DFT results

aluminum barium hafnium oxide glass (Al0.69Ba0.17Hf0.14O1.485) by r²SCAN with HSE06's shift (remark: a learned potential made the glass) -> calculated Tauc gap 5.78 eV, n at 633 nm 1.727
hafnium aluminum silicon oxide glass (Hf0.46Al0.32Si0.22O1.84) by r²SCAN+rVV10 (remark: a learned potential made the glass) -> material density 6.187 g/cm³, Young's modulus (Y) 126 GPa, ⟨CN_cation⟩ 5.32, average bond distance 1.947 Å, formation energy per atom -3.38 eV atom⁻¹
Ta-La-O glass (cation ratio Ta:La = 89:11) by r²SCAN+rVV10 (remark: a learned potential made the glass) -> material density 7.321 g/cm³, Young's modulus (Y) 86.2 GPa, ⟨CN_cation⟩ 5.91, average bond distance 2.040 Å, formation energy per atom -3.10 eV atom⁻¹
silicon magnesium aluminum zinc oxide glass (Si0.54Mg0.19Al0.15Zn0.12O1.615) by DFT-r2SCAN (remark: a learned potential made the glass) -> static relative permittivity ε_r 6.60
B-doped Al2O3 glass (23 cation % B) by r²SCAN with HSE06's shift (remark: a learned potential made the glass) -> calculated Tauc gap 6.01 eV, n at 633 nm 1.631
S-As-Te-Ge glass (41 at.% As, 7.6 at.% Te and 5 at.% Ge, balance S) by DFT-HSE06 (remark: a learned potential made the glass) -> calculated bandgap without tail states 2.34 eV
Hf-Al-O glass (cation ratio Hf:Al = 93:7) by r²SCAN with HSE06's shift (remark: a learned potential made the glass) -> calculated Tauc gap 5.44 eV, n at 633 nm 2.082
amorphous Sb23As7Te41S29 by r²SCAN+rVV10 (remark: a learned potential made the glass) -> material density 5.003 g/cm³, Young's modulus (Y) 19.8 GPa, mean coordination 2.44, average bond distance 2.644 Å, formation energy per atom -0.0434 eV atom⁻¹
Se-Sb-Te glass (32 at.% Sb and 28 at.% Te, balance Se) by r²SCAN+rVV10 (remark: a learned potential made the glass) -> material density 5.476 g/cm³, Young's modulus (Y) 20.0 GPa, average bond distance 2.719 Å, formation energy per atom -0.0924 eV atom⁻¹
Se-As-Si-Ge glass (23 at.% As, 19 at.% Si and 18 at.% Ge, balance Se) by DFT-r2SCAN (remark: a learned potential made the glass) -> static relative permittivity ε_r 11.4
glassy Co-Ta-Fe-Y (18 at.% Ta, 14 at.% Fe and 11 at.% Y, balance Co) by DFT-r2SCAN (remark: a learned potential made the glass) -> material density 9.773 g/cm³, mean coordination 12.2, average bond distance 2.712 Å, formation energy per atom 0.0552 eV atom⁻¹
indium tin tungsten oxide glass (In0.56Sn0.25W0.19O1.91) by DFT-r2SCAN (remark: a learned potential made the glass) -> static relative permittivity ε_r 15.7